According to LAK on r²SCAN geometries, an O atom (bonded to 1 Ga and 3 Zn; 3.31 Å from the defect) at an O vacancy (charge 0; the missing O was bonded to 4 Zn; nearest metals Zn at 1.5 Å, Zn at 1.6 Å, Zn at 1.9 Å, Zn at 2.2 Å and Zn at 3.1 Å) in amorphous Ga-Zn-O with Ga:Zn = 1:2 (remark: such values missed their lab check; a learned potential made the glass) has a ¹⁷O QCC (C_Q) of 2.18 MHz.
At the r2SCAN level, an O atom (bonded to 1 In, 2 Ga and 1 Zn at 1.89 to 2.36 Å) in amorphous mixed oxide of indium, gallium and zinc in the atomic proportions 2:1:1 (sample 8, generated by quenching, no defect introduced) (remark: such values missed their lab check; a learned potential made the glass) shows a ¹⁷O QCC (C_Q) of -3.48 MHz and a quadrupole asymmetry parameter η of 0.58.
According to HSE06 on r²SCAN geometries, an O atom (bonded to 1 In and 3 Zn; 2.98 Å from the defect) at interstitial H (charge +1; as a hydroxyl; nearest metals Zn at 2.4 Å, Zn at 2.4 Å, Zn at 2.5 Å, Zn at 2.6 Å and Zn at 2.7 Å) in amorphous In-Zn-O with In:Zn = 1:5 (remark: such values missed their lab check; a learned potential made the glass; includes a lasting rearrangement of the glass) has a ¹⁷O QCC (C_Q) of 2.54 MHz.
According to HSE06 on r²SCAN geometries, an O atom (bonded to 3 In and 1 Ga; 3.83 Å from the defect) at an O vacancy (charge +2; the missing O was bonded to 3 In; nearest metals In at 2.3 Å, In at 2.6 Å, Ga at 2.9 Å, In at 3.3 Å and Ga at 3.4 Å) in amorphous In-Ga-O with In:Ga = 2:1 (remark: such values missed their lab check; a learned potential made the glass; the sign means little, as η is near 1) has a ¹⁷O QCC (C_Q) of -2.30 MHz.